Computed values

formula	symmetry	theory	result
Sr2Ca2As2O	I4/mmm	r2SCAN with the gap of HSE06, with independent particles	248 nm k value of the film 1.39; film n at 248 nm 2.24
AlScSi	Cmcm, No. 63	DFT (r2SCAN)	ΔEf -0.61 eV atom⁻¹